Simulation summary

Formula  Case  Theory  Remark  Result
amorphous MoO₃ with 4.1 × 10¹⁴ OH/cm² (model of Mo native oxide)  MoCl5 adsorbed on a full inhibitor layer of acetic acid (bound by AcOH + OH* → C2H3O2* + H2O; 4.1 per nm²), 1.46 nm² periodic slab, gas held at 10 Pa  transition-state theory on optB88-vdW//r²SCAN+rVV10  not checked against measurements; a structure isn't fully relaxed; one patch of a glass that a learned potential made; the reference layer relaxed to a lower form; with estimated vibrations  log₁₀ of the equilibrium fractional surface coverage of the undissociated molecule at 400 °C, reactions excluded -5.4
TiN(100) (clean surface)  hydridodimethylaluminium adsorbed on a full inhibitor layer of butanethiol (bound by BuSH → C4H9S* + ½ H2; 5.6 per nm²), less one molecule per cell,, 1.78 nm² periodic slab, gas held at 10 Pa  transition-state theory on rev-vdW-DF2//r²SCAN+rVV10  not checked against measurements; the reference layer relaxed to a lower form; with estimated vibrations  log₁₀ of the equilibrium fractional surface coverage of the undissociated molecule at 250 °C, reactions excluded -6.5
clean molybdenum (110) surface  (tert-butylimido)tris(dimethylamido)tantalum adsorbed on a full inhibitor layer of (dimethylamino)trimethylsilane (bound by SiMe3(NMe2) → SiC5H14N* + ½ H2; 2.0 per nm²), less one molecule per cell,, 1.54 nm² periodic slab, gas held at 10 Pa  transition-state theory on rev-vdW-DF2//r²SCAN+rVV10  not checked against measurements; with estimated vibrations  log₁₀ of the equilibrium fractional surface coverage of the undissociated molecule at 250 °C, reactions excluded 0.0
a-HfO₂ (6.7 OH/nm²)  ZrCl4 adsorbed on a full inhibitor layer of (dimethylamino)trimethylsilane (bound by SiMe3(NMe2) + H* → SiC3H9* + C2H7N; 2.5 per nm²), less one molecule per cell,, 1.19 nm² periodic slab, gas held at 10 Pa  transition-state theory on ωB97M-V//r²SCAN+rVV10  not checked against measurements; one patch of a glass that a learned potential made; with estimated vibrations  log₁₀ of the equilibrium fractional surface coverage of the undissociated molecule at 250 °C, reactions excluded 0.0